Within rev-vdW-DF2, Al(CH3CH(CH2)CH3)2(acac) adsorbed on Al-terminated NiAl(100) (acac: acetylacetonate) is found to have a ΔZPVE on adsorption of -0.06 eV, a Bader charge on the adsorbate (net) of -2.00 e, a work function change upon adsorption at one adsorbate per 1.49 nm² of -0.54 eV and a highest harmonic vibrational frequency of the adsorbate of 3044 cm^-1. Within rev-vdW-DF2, cyclo[C(CHCH3)CHCHCHCH] ring on Ni/Si-terminated NiSi(010) with lattice constants b < a < c is found to have a ΔZPVE on adsorption of 0.03 eV, a Bader charge on the adsorbate (net) of -1.56 e, a work function change upon adsorption at one adsorbate per 1.16 nm² of -0.90 eV and a highest harmonic vibrational frequency of the adsorbate of 3123 cm^-1. Within rev-vdW-DF2, SiBr3N(CH3)2 adsorbed on Si-terminated HfSi(210) (axes b < c < a) is found to have a ΔZPVE on adsorption of 0 eV, a Bader charge on the adsorbate (net) of -0.13 e, a work function change upon adsorption at one adsorbate per 1.07 nm² of -0.54 eV and a highest harmonic vibrational frequency of the adsorbate of 3033 cm^-1. cyclo[CH2CH2CH2CH2CH2CH2CH2CH2] adsorbed on Ir(100) was studied in rev-vdW-DF2, where its ΔZPVE on adsorption equals -0.1 eV, its Bader charge on the adsorbate (net) equals 0.12 e, its work function change upon adsorption at one adsorbate per 1.19 nm² equals -0.90 eV and its highest harmonic vibrational frequency of the adsorbate equals 2964 cm^-1. Within rev-vdW-DF2, SiH3N(CH3)2* on ScSi(010) (Sc/Si termination, cell with c < a < b) (remark: some starts fell apart, so it may be short-lived) is found to have a ΔZPVE on adsorption of 0 eV, a Bader charge on the adsorbate (net) of -0.90 e, a work function change upon adsorption at one adsorbate per 1.16 nm² of -0.03 eV and a highest harmonic vibrational frequency of the adsorbate of 3035 cm^-1. HiPr-amd adsorbed on Al-terminated Ni2Al3(10-11) (HiPr-amd: N,N'-diisopropylacetamidine) was studied in rev-vdW-DF2, where its ΔZPVE on adsorption equals 0.03 eV, its Bader charge on the adsorbate (net) equals -1.69 e, its work function change upon adsorption at one adsorbate per 1.93 nm² equals -0.62 eV and its highest harmonic vibrational frequency of the adsorbate equals 3283 cm^-1. Within rev-vdW-DF2, AlH2(N(CH3)2) on the Al/Ru termination of RuAl(110) is found to have a ΔZPVE on adsorption of 0.01 eV, a Bader charge on the adsorbate (net) of 0.58 e, a work function change upon adsorption at one adsorbate per 1.01 nm² of -0.36 eV and a highest harmonic vibrational frequency of the adsorbate of 2994 cm^-1. SiBr3I adsorbed on the (110) facet of Mo5Si3 with Si as the terminating layer was studied in rev-vdW-DF2, where its ΔZPVE on adsorption equals 0.01 eV, its Bader charge on the adsorbate (net) equals -0.12 e, its work function change upon adsorption at one adsorbate per 1.01 nm² equals -0.44 eV and its highest harmonic vibrational frequency of the adsorbate equals 448 cm^-1. cyclo[CH(SiH3)CHCHCHCH] adsorbed on the mixed Mo/Si termination of tetragonal-phase MoSi2(110) was studied in rev-vdW-DF2 (remark: some starts fell apart, so it may be short-lived), where its ΔZPVE on adsorption equals -0.03 eV, its Bader charge on the adsorbate (net) equals -1.63 e, its work function change upon adsorption at one adsorbate per 1.25 nm² equals -0.15 eV and its highest harmonic vibrational frequency of the adsorbate equals 3071 cm^-1. AlCl on Al-terminated D0₂₃-ZrAl3(110) was studied in rev-vdW-DF2 (remark: some starts fell apart, so it may be short-lived), where its ΔZPVE on adsorption equals 0.04 eV, its Bader charge on the adsorbate (net) equals -0.19 e, its work function change upon adsorption at one adsorbate per 1.47 nm² equals 0.34 eV and its highest harmonic vibrational frequency of the adsorbate equals 496 cm^-1. the C(CH2)CHCHCHCH ring adsorbed on Hf/N-terminated HfN(100) was studied in rev-vdW-DF2, where its ΔZPVE on adsorption equals -0.04 eV, its Bader charge on the adsorbate (net) equals -1.20 e, its work function change upon adsorption at one adsorbate per 1.03 nm² equals 0.45 eV and its highest harmonic vibrational frequency of the adsorbate equals 3107 cm^-1. adsorbed CHCCHCHCHO on Pt(111) was studied in rev-vdW-DF2, where its ΔZPVE on adsorption equals 0.04 eV, its Bader charge on the adsorbate (net) equals -0.30 e, its work function change upon adsorption at one adsorbate per 1.29 nm² equals -0.79 eV and its highest harmonic vibrational frequency of the adsorbate equals 3026 cm^-1. Within rev-vdW-DF2, SiF3N(CH3)2* on Co/Si-terminated CoSi2(110) is found to have a ΔZPVE on adsorption of 0.04 eV, a Bader charge on the adsorbate (net) of -0.01 e, a work function change upon adsorption at one adsorbate per 1.21 nm² of -0.52 eV and a highest harmonic vibrational frequency of the adsorbate of 3030 cm^-1. Within rev-vdW-DF2, CH3CH(CH3)NCHCH3 adsorbed on Al/Cu-terminated η2-CuAl(001) (axes b < c < a) is found to have a ΔZPVE on adsorption of 0.03 eV, a Bader charge on the adsorbate (net) of -1.53 e, a work function change upon adsorption at one adsorbate per 1.23 nm² of -0.34 eV and a highest harmonic vibrational frequency of the adsorbate of 3034 cm^-1.